Q: What does r2SCAN+U give for Fe2UO6 (P4_2/mnm, no. 136)?
A: The theoretical density is 6.98 g/cm³ and the formation energy ΔE_cp relative to the most competing phases is 16 meV atom⁻¹.

Task: estimate the r2SCAN result for ZrSb (P6_3/mmc, no. 194).
Answer: bulk elastic modulus 94 GPa

In experiments on MnO (Fm-3m), the formation enthalpy is -384.9 kJ/mol (298 K).
Q: What does r2SCAN give for B8 MnO?
A: The heat of formation is -1.78 eV atom⁻¹.

Q: What does r2SCAN give for Sr2HoOsO6 (I4/m, no. 87)?
A: The volume per atom is 13.7 Å^3/atom.

Q: What does HSE06 give for MgTa2S4 (Pnnm, no. 58)?
A: The calculated minimum direct band gap is 1.38 eV.

Task: estimate the TASK result for Ga2SnGe2Te3 (R3m, no. 160).
Answer: calculated VBM–CBM gap 0.52 eV

Experiment gives AlAs (F-43m) a density of 3.7 g/cm³ and a cohesive energy of 178 kcal/mol (four-coordinate structure).
Q: What does r2SCAN give for wurtzite AlAs (P63mc)?
A: The theoretical density is 3.70 g/cm³, the formation energy ΔE_cp relative to the most competing phases is 6 meV atom⁻¹ and the cohesive energy E_c is 3.85 eV atom⁻¹.

Task: estimate the r2SCAN result for Mn2ScO5(OH) (Cm, no. 8).
Answer: maximum on-site magnetic moment 2.40 μ_B, volume magnetization μ_0M 0.00 T and lowest energy among non-FM spin configurations, referenced to FM -20 meV per magnetic atom